Simulation summary

Task: estimate the rev-vdW-DF2 result for an ordered monolayer of the sulfonic acid C18H38O3S (R-SO3H → RSO3* + ½ H2, R = octadecyl) on unmodified aluminum (111) (4.84 molecules per nm², 1 per cell).
Answer: number of gauche bonds in the tails 0 per cell, mean number of bonds to the surface 2 per molecule and mean bond length from the molecule's O to the surface's Al 1.98 Å

Q: What does r2SCAN with a full core hole give for an O atom (neighbours Zn at 1.94 Å (which has 4 O), Zn at 1.98 Å (5 O), In at 2.11 Å (5 O), In at 2.21 Å (6 O)) in amorphous ternary oxide containing indium and zinc in a mole ratio of 1 to 1 (defect-free, quenched sample 6, 1 eV broadening, energy scale calibrated to ZnO's measured peak) (remark: not checked against measurements; a learned potential made the glass)?
A: The peak cross-section of the O K-edge absorption (1st of 3 peaks) is 1.15 Mb, the peak cross-section of the O K-edge absorption (2nd of 3 peaks) is 0.86 Mb and the peak cross-section of the O K-edge absorption (3rd of 3 peaks) is 0.41 Mb.

Q: What does r2SCAN+rVV10 give for a MoS2 nanosheet one layer thick, carrying 5.7 H adatoms per square nanometre (1.40 nm² cell) (remark: a rebuilt layer, which a real surface needn't reach; its electronic state is in doubt)?
A: The number of broken back bonds in the cell is 7.

Task: estimate the r2SCAN+rVV10 result for (2×2)-O/Ru(0001) (1/4 ML O, hcp) with an additional 15.9 Cl nm⁻² adsorbed (1.01 nm² cell) (remark: a rebuilt layer, which a real surface needn't reach).
Answer: mean Bader charge before the modification (surface Ru bonded to 1 Cl of the added atoms) 0.17 e and mean Bader charge after the modification (surface Ru bonded to 1 Cl of the added atoms) 0.37 e

Q: What does HSE06 give for a Si dangling bond (backed by three Si, a centre of the Pb family) with added O near the interface of Si4O5N2 on a Si(001) substrate (0.9 Å into the Si from interface 1) (remark: one site in one model; the site was built around H, so may be tight; a lower structure may be missing; the passivant also bonds to other atoms; its rebonding leaves an atom further out short of a bond; not checked against measurements)?
A: The passivation reaction energy (negative if exothermic) exchanging atoms with O2 molecules (Fermi level at mid-gap of Si) is -3.58 eV and the passivation reaction energy (negative if exothermic) from H2O, releasing H2 (Fermi level at mid-gap of Si) is -0.96 eV.

Q: What does HSE06 on r2SCAN geometries give for an O atom (bonded to 1 Ga and 3 Zn; 3.84 Å from the defect) at an O vacancy holding two H (charge +2; as one H on metal and a hydroxyl; the missing O was bonded to 4 Zn; nearest metals Zn at 1.9 Å, Zn at 2.0 Å, Zn at 2.4 Å, Zn at 2.7 Å and Zn at 3.5 Å) in amorphous Ga-Zn oxide (Ga:Zn = 1:5) (remark: such values missed their lab check; a learned potential made the glass)?
A: The quadrupole coupling C_Q of ¹⁷O is 2.57 MHz.

Q: What does harmonic transition-state theory on optB88-vdW//rev-vdW-DF2 give for the reaction Cu(CH3CH(CH2)CH3)* + H* → Cu* + CH3CH(CH3)CH3* on Al/Cu-terminated θ-CuAl2(101) (remark: the same calculation in rev-vdW-DF2 missed its lab check on barriers; the barrier may be far too high, as the path may not begin at the reactant's lowest pose; the path may not begin at the reactant's pose)?
A: The log10 of the backward rate constant in s⁻¹ (300 °C, per site at unit coverages) is -0.2.

Q: What does HISS give for Bi on Si's site next to Pt on Si's site in diamond cubic Si [Fd-3m] (net spin 1 μB at charge 0 and 0 μB at charge -1, in a metastable form at charge -1) (remark: the spin is unsure)?
A: The mass-weighted displacement ΔQ between the charge states (0/-1) is 1.27 amu^½ Å and the largest displacement of an atom between the charge states (0/-1) is 0.08 Å.

Task: estimate the harmonic transition-state theory on rev-vdW-DF2 result for the reaction Cu(acac)* → Cu(CH3C(O)CHC(CH2)O)* + H* on Al/Cu-terminated η2-CuAl(001) (axes b < c < a) (acac: acetylacetonate) (remark: this method missed its lab check on barriers).
Answer: log10 of the forward rate constant in s⁻¹ (200 °C) 3.6, log10 of the forward rate constant in s⁻¹ (300 °C) 5.3, log10 of the forward rate constant in s⁻¹ (400 °C) 6.5 and log10 of the backward rate constant in s⁻¹ (300 °C, per site at unit coverages) 2.1

Task: estimate the HSE06 result for Sc on Si's site in 4H-SiC [P63mc] (4H polytype, charge 0, spin 1/2, on the quasi-cubic site of Si, about Cs symmetry, nucleus: Sc with 4 C at 2.10 to 2.16 Å, part of the defect, 2.16 Å from the atom with the most spin) (remark: transition-metal guests' couplings missed their lab check).
Answer: isotropic ⁴⁵Sc hyperfine coupling a 14.4 MHz and axial ⁴⁵Sc hyperfine coupling b (A∥ = a + 2b) 31.4 MHz

Task: estimate the ωB97M-V//ωB97X-D3(BJ) result for the reactant-side complex (gas-phase ligand exchange, Al(C2H5)2(CH3) + Zn(C2H5)2 → Al(C2H5)3 + Zn(C2H5)(CH3)) (singlet) (remark: not checked against measurements).
Answer: enthalpy at 298 K relative to the separated reactants -44.1 kJ/mol

Task: estimate the HSE06 ΔSCF on r2SCAN geometries result for a Zn atom (with a share of the trapped electrons; neighbours O at 1.94, 1.98 and 1.99 Å; nearest metal Zn at 2.39 Å; 3.46 Å from the defect) at interstitial H (charge -1; as a hydroxyl; nearest metals Zn at 2.2 Å, Zn at 2.4 Å, Ga at 2.4 Å, Zn at 2.7 Å and Zn at 2.8 Å) in amorphous oxide with a metal composition of In:Ga:Zn = 1:3:6 (remark: not checked against measurements; a learned potential made the glass; metals trap two of the electrons, and in HSE06 such forms are almost never as stable as charge +1; includes a lasting rearrangement of the glass; without the cell's charged background, about 0.2 eV higher per unit of positive charge).
Answer: core-level Zn 2p binding-energy shift (relative to its element's mean in the defect-free film) -0.49 eV

Task: estimate the r2SCAN result for an O atom (bonded to 3 In and 1 Ga; 3.32 Å from the defect) at an O vacancy (charge +2; the missing O was bonded to 1 In, 1 Ga and 1 Zn; nearest metals Zn at 1.9 Å, In at 2.2 Å, Zn at 2.5 Å, Ga at 3.1 Å and Zn at 3.4 Å) in amorphous InGaZnO4 (cooled at 270 K/ps) (remark: such values missed their lab check; a learned potential made the glass; includes a lasting rearrangement of the glass).
Answer: quadrupole coupling C_Q of ¹⁷O 2.21 MHz and field-gradient asymmetry η 0.88

Task: estimate the r2SCAN on HSE06 geometries result for P-site O next to Ga-site Mg in zinc blende gallium phosphide (charge -1, spin 1/2, about Cs symmetry, nucleus: Ga with 4 P at 2.36 to 2.37 Å, 3.9 Å from the atom with the most spin) (remark: the isotropic part lacks core polarization; in a test radical the isotropic part was over 25% off the all-electron value).
Answer: isotropic ⁶⁹Ga hyperfine coupling a 95.0 MHz and axial ⁶⁹Ga hyperfine coupling b (A∥ = a + 2b) 4.74 MHz

Task: estimate the r2SCAN+rVV10 result for ferroelectric orthorhombic (Pca2_1) Hf0.5Zr0.5O2(111) sandwiched between short-circuited Ir(111) electrodes (6 cation planes thick, ordered alloy, fcc Ir strained to fit the film, abrupt single-domain model, polarization counted from cubic fluorite, with 1/2 H added for each outermost cation at its top interface, polarized toward the top interface, at the interface that the polarization points toward) (remark: not checked against measurements).
Answer: areal density of contacts from the film's Zr to the electrode's Ir 15.5 per nm², shortest length of contacts from the film's Zr to the electrode's Ir 2.92 Å, mean length of contacts from the film's Zr to the electrode's Ir 3.39 Å, areal density of contacts from the film's Hf to the electrode's Ir 13.3 per nm², shortest length of contacts from the film's Hf to the electrode's Ir 2.96 Å and mean length of contacts from the film's Hf to the electrode's Ir 3.39 Å

Q: What does HSE06 give for Hf-site Al in polar orthorhombic hafnium oxide [Pca21, no. 29] (net spin 2 μB at charge +1 and 1 μB at charge 0) (remark: the same atoms are lower as another defect; from an extrapolated curve; such values missed their lab check)?
A: The relaxation energy (charge +1, from the geometry of charge 0) is 1.05 eV and the Huang Rhys factor (charge +1, from the geometry of charge 0) is 31.

Task: estimate the r2SCAN+rVV10 result for the band of the N-H stretch of weakly hydrogen-bonded NH bonded to two Si (3 modes per cell) at the reacting site after the step N-H* + HfCl4 → N-HfCl3* + HCl on β-Si3N4(10-10) with 4.5 NH2 and 4.5 NH per nm² (1.3 nm² cell) (remark: such values missed their lab check in r2SCAN+rVV10; the product may have lower forms; rough for a hydrogen-bonded group).
Answer: anharmonic wavenumber (Morse estimate) 3321 cm-1

Q: What does PBEsol give for the band of the Si-O stretch of OH bonded to Si (mixed with the motion of the slab's own bonds; 3 modes per cell) at the reacting site after the step O-H* + HfI4 → O-HfI3* + HI on α-cristobalite SiO2(101) surface with 4.9 single silanol groups per nm² (1.6 nm² cell) (remark: not checked against measurements; the product may have lower forms)?
A: The infrared intensity (per cell, field normal to the surface) is 29 km/mol.

Task: estimate the LAK on r2SCAN geometries result for cubic BN (F-43m) with Zn on 3.12% of the B sites (2.7×10²¹ cm⁻³) (periodic array of neutral dopants, at the undoped r2SCAN lattice, no spin-orbit coupling) (remark: not checked against measurements; its carriers are neither clearly free nor bound).
Answer: shift of the conduction band edge on doping (aligned at the host's cores) 0.095 eV, spectral weight kept by the conduction band edge 96 %, share of the conduction band edge on Zn 4.3 % and spin splitting of the conduction band edge (minority minus majority) 0.005 eV

Q: What does r2SCAN give for an O atom (bonded to 3 Ga; 3.66 Å from the defect) at an O vacancy (charge +2; the missing O was bonded to 1 In and 2 Ga; nearest metals Ga at 2.1 Å, In at 2.1 Å, Ga at 2.2 Å, Ga at 2.6 Å and Ga at 3.4 Å) in amorphous In-Ga oxide (In:Ga = 1:2) (remark: not checked against measurements; a learned potential made the glass; without the cell's charged background, about 0.2 eV higher per unit of positive charge; with the core hole its sign may differ)?
A: The initial-state O 1s binding-energy shift (relative to its element's mean in the defect-free film) is 0.47 eV and the initial-state O 1s binding-energy shift (relative to the same atom without the defect) is 0.00 eV.

Q: What does r2SCAN+rVV10 give for w-Al0.67Sc0.33N:(Ti,C) with Ti substituting 8.33% of cations and C substituting 8.33% of anions (stress-free, one quasi-random Al28Sc16Ti4C4N44 cell, uniform polarization reversal through the layered hexagonal structure) (remark: not checked against measurements)?
A: The switching barrier is 64.0 meV per formula unit, the energy of the reversed state relative to the start, with the dopants left in place is 24.9 meV per formula unit and the spontaneous polarization (half the charge switched along c) is 100.7 μC/cm².

Q: What does r2SCAN with semicore states give for an O atom (bonded to 2 Ga and 1 Zn at 1.88 to 2.01 Å) in amorphous ternary oxide containing gallium and zinc in a mole ratio of 5 to 1 (defect-free, quenched sample 3) (remark: such values missed their lab check; a learned potential made the glass; the sign means little, as η is near 1)?
A: The quadrupole coupling C_Q of ¹⁷O is -3.25 MHz.

Task: estimate the PBE0-D3(BJ)//ωB97X-D3(BJ) result for gas-phase Si2H6 activation by Pt(CH3)2(CO)2 through oxidative addition to yield Pt(SiH3)2(CH3)2(CO)2 (remark: the same calculation in ωB97M-V missed its lab check on activation energies).
Answer: activation enthalpy at 298 K (from separated reactants, singlet path) 79.0 kJ/mol

Task: estimate the r2SCAN result for Ga-site Si next to Ga-site Cu in zinc blende gallium arsenide (charge -1, Cs symmetry, local vibrational mode: the highest of 3).
Answer: harmonic wavenumber 382 cm-1, harmonic wavenumber (64-site cell, one k-point) 379 cm-1 and harmonic wavenumber (³⁰Si in place of ²⁸Si at the defect's Si) 372 cm-1